Calculated properties

- cubic HfMnFe4 (F-43m): r2SCAN Drude plasma frequency 3.35 eV, Fermi velocity v_F (rms) 3.12 ×10⁵ m/s, product of resistivity and mean free path 15.3 ×10⁻¹⁶ Ω m², charge-current spin polarization P_j 49 %
- RbCr3O5 (C2/m): r²SCAN+U E_above_hull 0.0 meV per atom, ρ_calc 5.06 g/cc
- tetragonal CoMnGaSe4 (P4122): r2SCAN DOS at the Fermi level 0.14 per eV per atom
- hexagonal Y5Si3 (P63/mcm): r2SCAN ε_1 at 633 nm 3.9, imaginary part of the relative permittivity at 633 nm 17
- HfSnTe4 (Cmc21): r²SCAN+rVV10 shifted to the HSE06 gap zero-frequency electronic refractive index 3.59, ε_∞ 12.9, optical constant n at 589 nm 4.27, Δn (long-wavelength limit) 0.597, birefringence at a wavelength of 589 nm 0.815, absorption threshold for vertical transitions at α = 1 μm⁻¹ 1.07 eV
- orthorhombic TiPd3Sn (Cmcm): r2SCAN C_abs/V of a small sphere in water (400–700 nm) 11 μm²/μm³, C_abs/V of a small sphere in water (700–1350 nm) 5.1 μm²/μm³
- orthorhombic Sc4In3Sn (Pmma): r2SCAN μ_0M 0.16 T, spin polarization at E_F 55 %
- Sc2Au4ZnAl (R-3m): r2SCAN modulus of elasticity in shear 17.4 GPa, elastic modulus 49.7 GPa, Poisson ratio (ν) 0.43, ρ_calc 11.5 g/cc, bulk modulus of elasticity 124 GPa, universal anisotropy index A^U 0.63
- tetragonal MgFeRu4Ga2 (P4/mmm): r2SCAN volume dependence of the magnetic moment, ∂ln m/∂ln V 0.98, bulk modulus of elasticity 202 GPa
- hexagonal LaCuSi (P63/mmc): r2SCAN Drude plasma frequency 2.35 eV, Fermi velocity v_F (rms) 4.01 ×10⁵ m/s, product of resistivity and mean free path 39.8 ×10⁻¹⁶ Ω m², minimum plasma energy ħω_p 1.28 eV, largest intraband plasma frequency 2.74 eV, ρλ product along the best axis 31.3 ×10⁻¹⁶ Ω m²
- triclinic NiHCl4 (P-1): r²SCAN+U+rVV10 main component V_zz of the EFG tensor at Ni -4.12 ×10²¹ V/m², EFG asymmetry parameter η at the Ni site 0.15, magnitude of C_Q(Ni) 16.1 MHz, frequency of the uppermost Ni NQR line 8.10 MHz, main component V_zz of the EFG tensor at H 2.30 ×10²¹ V/m², EFG asymmetry parameter η at the H site 0.04
- tetragonal Mg14InSn (P4/mmm): r2SCAN In 5s electron count per atom (filled states) 1.7, indium 5s band centre (filled states only, Fermi level at zero) -5.71 eV, In 5p electron count per atom (filled states) 3.7, indium 5p band centre (filled states only, Fermi level at zero) -2.52 eV, Sn 5s electron count per atom (filled states) 1.8, tin 5s band centre (filled states only, Fermi level at zero) -7.48 eV
- tetragonal NaCe5Te8 (I-4): r²SCAN+rVV10 E_above_hull 0.0 meV per atom, cohesive energy 4.76 eV per atom, ρ_calc 6.57 g/cc, formation energy E_f calculated with spin–orbit coupling (SOC) -1.682 eV per atom
- CaRhZn2 (Cmcm): r2SCAN (remark: elastically unstable) elastic tensor component C44 -2.5 GPa, elastic tensor component C55 46.1 GPa, elastic tensor component C66 19.3 GPa
- monoclinic IrSbS4 (C2/m): r²SCAN+rVV10 m*_h,b 0.48 m₀, hole effective mass at 27° from the normal to the ab plane 1.0 m₀, effective mass of holes at an angle of 7° to [10−1] 3.4 m₀
- CuCdBr4 (P21/c): r²SCAN+U+rVV10 heat of formation -0.72 eV per atom
- C12H10Br4Hg2N4 (P-1): r²SCAN+rVV10 shifted to the HSE06 gap absorption threshold for vertical transitions at α = 1 μm⁻¹ 2.86 eV, calculated offset of the absorption onset above the band gap 0.07 eV, absorption threshold for vertical transitions at α = 10 μm⁻¹ 3.21 eV, linear absorption coefficient (direct transitions, 589 nm) 0.00 per μm, ideal solar cell efficiency for a 0.5 μm thick absorber with direct absorption only 6.0 %
- hexagonal Hf5CuSb3 (P63/mcm): r2SCAN ħω_p (intraband, unscreened) 3.11 eV, minimum Drude plasma frequency over polarization directions 2.44 eV, ħω of the lowest plasmon 18.49 eV, solar absorptance of an opaque sample 45 %, T_vis of a 10 nm film 22 %, energy width ΔE of the hyperbolic window 0.00 eV
- LaCoGa6 (P4/mmm): r2SCAN cell volume per atom 17.9 A^3/atom
- tetragonal Cs2KMn2Cl7 (I4/mmm): r²SCAN+U+rVV10 shifted to the HSE06 gap absorption threshold for vertical transitions at α = 1 μm⁻¹ 5.61 eV, calculated offset of the absorption onset above the band gap 0.15 eV, absorption threshold for vertical transitions at α = 10 μm⁻¹ 5.75 eV, linear absorption coefficient (direct transitions, 589 nm) 0.00 per μm, ideal solar cell efficiency for a 0.5 μm thick absorber with direct absorption only 0.0 %
- triclinic Li6CuB4O10 (P-1): r2SCAN electron DOS effective mass 15 m₀, CB effective density of states at 300 K 1.4e+21 per cm³, gap to the next-higher conduction band in the same spin channel 2.61 eV, energy offset to the CBM of the other spin channel 2.59 eV, effective mass of holes 11 m₀, hole DOS effective mass 8.3 m₀
- CsGaS2-mC16 (C2/c): r²SCAN+rVV10 shifted to the HSE06 gap absorption threshold for vertical transitions at α = 1 μm⁻¹ 4.61 eV, calculated offset of the absorption onset above the band gap 0.20 eV, absorption threshold for vertical transitions at α = 10 μm⁻¹ 5.00 eV, linear absorption coefficient (direct transitions, 589 nm) 0.00 per μm, ideal solar cell efficiency for a 0.5 μm thick absorber with direct absorption only 0.0 %
- trigonal zirconium selenite (P-3m1): r²SCAN+rVV10 in-plane (ab) hole effective mass 1.7 m₀, hole mass parallel to the c-axis 6.0 m₀
- InTaI6 (C2/m): r²SCAN+rVV10 In 5s electron count per atom (filled states) 1.7, indium 5s band centre (filled states only, Fermi level at zero) -4.03 eV, In 5p electron count per atom (filled states) 1.2, Ta 5d electron count per atom (filled states) 3.7, I 5p electron count per atom (filled states) 5.2, iodine 5p band centre (filled states only, Fermi level at zero) -3.15 eV